Within r²SCAN, Sc₄CO (Imma) is found to have an incompressibility of 102 GPa.
Within HSE06, thortveitite-type indium digermanate is found to have a theoretical direct band gap of 3.82 eV. When it is measured, the band gap is 4.43 eV.
ordered Ga₀.₂Al₀.₈Sb (Imm2) was studied in Boltzmann equation in r2SCAN+rVV10, where its fractional contribution of intermode tunnelling to κph at room temperature from the phonon Boltzmann equation in r2SCAN equals 0.46 %, its lattice thermal conductivity anisotropy ratio κ_max/κ_min at room temperature (BTE, r2SCAN) equals 1.28, its lowest principal lattice thermal conductivity at room temperature from the phonon Boltzmann equation with r2SCAN force constants equals 32.62 W/m-K, its r2SCAN Boltzmann-equation mean phonon linewidth relative to frequency at room temperature equals 0.32 % and its isotropically averaged lattice contribution to the thermal conductivity at room temperature (vdW-corrected r2SCAN) equals 37.02 W/m-K.
Lu6FeBi2 (P-62m) was studied in r2SCAN+rVV10, where its density equals 10.98 g/cc, its decomposition energy (negative if stable) equals -24 meV atom⁻¹, its cohesive energy (E_coh) equals 4.62 eV per atom and its density of states at the Fermi level equals 0.58 per eV per atom.
Within optB86b-vdW, Y₂ZnTe (R3̄m) is found to have an average volume per atom of 26.8 Å³/atom.
Within r²SCAN, AlSiCN (Pmn21) (temperature: 300) is found to have a c-axis κ_lat at room temperature from first-principles Boltzmann transport (r²SCAN) of 234.43 W/m-K.
Within a fit to the RPA's screening (on r2SCAN's bands), ordered InAs₀.₂₅P₀.₇₅ (Amm2) is found to have a range-separation parameter of the model dielectric function of 1.18 Å⁻¹.
Within r²SCAN, L21 ScCu₂Al(221) is found to have a work function of 3.53 eV.
Within r²SCAN, the (10-10) surface of wurtzite GaSb (P63mc) is found to have an IP of 4.64 eV. In the lab, GaSb (F-43m) shows an ionisation energy of 4.91 eV.
Within HSE06, AgAlSnTe₄ (I4̄) is found to have a theoretical electronic band gap of 1.40 eV.
Within r²SCAN, LaB₂C₂ (P4/mbm) is found to have a rigidity modulus of 120 GPa and a Young's modulus E of 292 GPa.
BaCdGa₄O₈ (P3̄1m) was studied in HSEsol, where its theoretical electronic band gap equals 3.85 eV.